Compound & Space group & Case & Method & Remark & Result & experiment \\
\hline
Zr2Zn3 intermetallic & P4/mbm & neutral vacancy on the Zr sublattice, cell size N_atoms = 30 & HISS & - & DOS within ~0.4 eV of EF 0.448 states/eV per atom & - \\
Sc3As2S & Immm & - & PBEsol & - & DOS within ~0.2 eV of EF 0.293 states/eV per atom & - \\
NbAu2Ag & R3m & (11-20) surface, 8.7 Å film & MACE-MPA-0 (machine-learned potential) & - & E_surf 1.16 J/m2 & - \\
ScHfZr6 intermetallic & Amm2 & neutral vacancy on the Sc sublattice, cell size N_atoms = 32 & r2SCAN & - & avg. 1NN radial relaxation around the defect (+ outward, − inward) -0.020 angstrom; maximum displacement of a host atom from its unrelaxed position 0.052 angstrom & - \\
sodium sulphite & P-3 & neutral vacancy on the Na sublattice (site 1 of 3), pure-element reservoirs, 36-atom supercell & HSE06 & doubtful: it includes the strain energy of another functional's geometry & defect formation energy 4.21 eV & - \\
Pt4S3Se3Te2 & Cm & two-dimensional crystal, layer count 1 & HSE06+D3(BJ) & - & computed band-gap energy 0.50 eV & - \\
CaNi2P2O8 & R-3 & - & PBEsol+U & - & largest local magnetic moment (spin contribution) 1.724 μB & - \\
YSeO3F & P2_1/m & (010)-oriented surface, 14.0 Å thick layer & r2SCAN+D3(BJ)-ATM & - & VBM depth below vacuum 6.93 eV & - \\
Ga2PBi & I-42d & neutral Bi vacancy, 32-atom cell, from the pure elements & r2SCAN+D3(BJ)-ATM+SOC & doubtful: it includes the strain energy of another functional's geometry & defect formation energy 2.69 eV & - \\
RhPtPd2Ga2 intermetallic & Pmc2_1 & (110)-oriented surface, 7.2 Å thick layer & PBEsol & - & computed band-gap energy 0.00 eV & - \\
cesium silver lead fluoride CsAgPbF6 & P312 & Pb-site Ga, 25% Ga-doped & r2SCAN & - & largest local magnetic moment (spin contribution) 0.282 μB & - \\
ordered Li3As0.5Sb0.5 & P-6m2 & (11-20)-oriented surface, 6.7 Å thick layer & mBEEF & - & electron affinity 3.05 eV & - \\
ordered Sn0.1Ge0.3Si0.6 & I-4m2 & - & r2SCAN & - & computed widest gap in the density of states around EF 0.496 eV; computed energy gap between occupied and unoccupied states 0.496 eV & - \\
KBa4Bi3O & Fmmm & - & HSE06 & - & computed widest gap in the density of states around EF 1.322 eV; computed energy gap between occupied and unoccupied states 1.322 eV & - \\
perovskite YTiO3 & Pnma & Ti-site Ru, 1 in every 8 substituted & HSE12s & doubtful & computed widest gap in the density of states around EF 1.383 eV & undoped YTiO3 (perovskite, Pnma): band gap = 1.0 eV (Mott insulator) \\
scandium aluminum nitride ScAl5N6 & P-4m2 & neutral vacancy on the Sc sublattice, pure-element reservoirs, 48-atom supercell & rSCAN & doubtful: it includes the strain energy of another functional's geometry & defect formation energy 9.18 eV & - \\